First-principles data

Crystal & Space group & Case & Method & Peak power factor with electrons at 600 K for 10 fs along the best axis [μW/(cm K²)] & Conductivity mass with 10²¹ holes per cm³ at 600 K [mₑ] & Complexity factor with 10²¹ holes per cm³ at 600 K & Peak power factor with holes at 600 K for 10 fs along the best axis [μW/(cm K²)] \\
\hline
SrSnH6 (strontium tin hydride) & R-3m, rhombohedral & temperature: 600, doping: 21 & r²SCAN & 7.1 & 1.01 & 8.6 & 151.3 \\
RbK2As (rubidium potassium arsenide) & Fm-3m, cubic & temperature: 600, doping: 21 & r²SCAN & 4.5 & 2.82 & 2.6 & 44.6 \\
CuCl & I41/amd & temperature: 600, doping: 21 & r²SCAN & 7.0 & 9.27 & 0.6 & 18.8 \\